Simulation summary

(010) Ba2CrN3 surface (Cmce)
functional: DFT (r2SCAN)
Ead of S using r²SCAN: -2.47 eV

ErPtGa (Pnma), (101) surface, slab: large
functional: DFT (r2SCAN)
Ead of S using r²SCAN: -2.543 eV

Mg4Rh3Zn (I4/mmm)
functional: DFT (r2SCAN)
Ead of S using r²SCAN: -2.204 eV

(001) CaDyNi4P4 surface (P4/mmm), slab: large
functional: DFT (r2SCAN)
Ead of S using r²SCAN: -1.75 eV

L10 TiGa (P4/mmm), (101) surface, slab: large
functional: DFT (r2SCAN)
Ead of S using r²SCAN: -2.59 eV

(001) Li3Cu2O4 surface (C2/m), slab: large
functional: DFT (r2SCAN)
Ead of S using r²SCAN: 1.27 eV

(10-10) Cr5Ge3C surface (P63/mcm), slab: large
functional: DFT (r2SCAN)
Ead of S using r²SCAN: -1.73 eV

(310) Pd5Se2 surface (C2/c), slab: large
functional: DFT (r2SCAN)
Ead of S using r²SCAN: -0.37 eV